4H-SiC, complex formed by a Si antisite on the C site and Mg incorporated on the Si sublattice (Si_C–Mg_Si), on the quasi-cubic site of C and the quasi-cubic site of Si, net spin 1 μB at charge +3 and 2 μB at charge +2 by HSE06 (remark: it has rearranged away from the named sites; one charge is never the lowest (negative U); such energies were too low in their lab check) → vertical emission energy for radiative electron capture at charge state +3 1.21 eV, vertical photoionisation energy for electron release from charge state +2 2.39 eV, vertical transition energy for radiative hole capture, initial charge state +2 0.75 eV, E_abs for hole photoemission to the valence band from q = +3 (vertical) 1.93 eV
anatase (TiO2), N incorporated on the O sublattice (N_O), total spin moment of 1 μB in the 0 charge state and 0 μB in the -1 charge state by r2SCAN (remark: one charge is never the lowest (negative U); the host also self-traps holes; such energies were too low in their lab check) → vertical transition energy for radiative hole capture, initial charge state -1 0.07 eV, E_abs for hole photoemission to the valence band from q = 0 (vertical) 2.02 eV
HfZrO4 [Pc], C on O's site, on the O site with 2 Hf + 2 Zr neighbours at a mean 2.19 Å, net spin 0 μB at charge +2 and 1 μB at charge +1, in a metastable form at charge +1 by HSE06 (remark: it has rearranged away from the named sites; one charge is never the lowest (negative U); such energies were too low in their lab check) → vertical emission energy for radiative electron capture at charge state +2 0.23 eV, vertical photoionisation energy for electron release from charge state +1 2.32 eV
alpha-Al2O3, Pt incorporated on the Al sublattice (Pt_Al), total spin moment of 1 μB in the +2 charge state and 0 μB in the +1 charge state by r2SCAN (remark: one charge would lose its carrier to a band; such energies were too low in their lab check) → vertical emission energy for radiative electron capture at charge state +2 6.69 eV, E_abs for hole photoemission to the valence band from q = +2 (vertical) 0.46 eV
cubic Y2O3 [No. 206], Ge incorporated on the Y sublattice (Ge_Y), Y site, CN = 6 (O), d_avg = 2.28 Å, M = 1 μB (q = 0), 0 μB (q = -1) by DD-r2SCAN (remark: one charge is never the lowest (negative U); the host also self-traps holes; such values missed their lab check) → vertical transition energy for radiative hole capture, initial charge state -1 2.39 eV, E_abs for hole photoemission to the valence band from q = 0 (vertical) 5.63 eV
monoclinic ZrO2, Sr incorporated on the Zr sublattice (Sr_Zr), μ_tot(q = +2) = 2 μB, μ_tot(q = +1) = 1 μB, q = +1 in a metastable atomic configuration by DD-r2SCAN (remark: the same atoms are lower as another defect; such values missed their lab check) → vertical emission energy for radiative electron capture at charge state +2 3.79 eV
monoclinic HfO2 [P21/c], F on O's site next to In on Hf's site, on the O site with 3 Hf neighbours at a mean 2.08 Å, net spin 1 μB at charge +1 and 0 μB at charge 0 by HSE06 (remark: such energies were too low in their lab check) → vertical emission energy for radiative electron capture at charge state +1 4.12 eV
diamond cubic Si [Fd-3m], Pt on Si's site next to interstitial F, net spin 0 μB at charge +1 and 1 μB at charge 0, in a metastable form at charge +1 by DD-r2SCAN (remark: such values missed their lab check) → vertical emission energy for radiative electron capture at charge state +1 0.49 eV, vertical photoionisation energy for electron release from charge state 0 0.71 eV, vertical transition energy for radiative hole capture, initial charge state 0 0.44 eV, E_abs for hole photoemission to the valence band from q = +1 (vertical) 0.66 eV